Computed values

N-site Ge (Ge_{N}) in β-Si₃N₄ (space group P6₃/m, #176) (charge +2, spin 1/2, on the N site with 3 Si at a mean 1.73 Å, about C1 symmetry, nucleus: N with 3 Si at 1.68 to 1.75 Å, 3.02 Å from the atom with the most spin) was studied in HSE06 (remark: this charge is never the stable one), where its isotropic hyperfine parameter A_iso of ¹⁴N equals 18.7 MHz, its b(¹⁴N) in A∥ = a + 2b equals 5.19 MHz, its ¹⁴N quadrupole coupling constant e²qQ/h equals -1.68 MHz, its quadrupolar asymmetry parameter ηQ equals 0.05, its Voronoi spin population of the atom equals 0.095 electrons and its PAW-sphere s spin population of the atom equals 0.007 electrons.